Calculated properties

formula, symmetry, system, theory, "nearest-neighbour Bi–Se distance, charge state 0 [Å]", bismuth displacement from the lattice site in the 0 charge state [Å]
diarsenic triselenide (As₂Se₃), C2/m, "Bi substituting for As, 4i lattice site, nearest-neighbour shell of 3 Se atoms, mean separation 2.47 Å", HSE06 hybrid DFT, 2.68, 0.31